{"formula": "4H-SiC", "case": "pair made of a hydrogen interstitial defect and a hydrogen interstitial defect, 4H polytype, charge -1, spin 1/2, about C1 symmetry, nucleus: C with 4 Si at 1.88 to 1.95 Å and 1 H at 2.10 Å, 2.1 Å from the atom with the most spin", "xc": "PBEsol on HSE06 geometries", "remark": "this charge is never the stable one", "isotropic ¹³C hyperfine coupling constant [MHz]": 21.1, "¹³C anisotropic hyperfine parameter b (A∥ = a + 2b) [MHz]": 3.80, "spin-up minus spin-down electron count in the atom's Voronoi cell [electrons]": 0.037}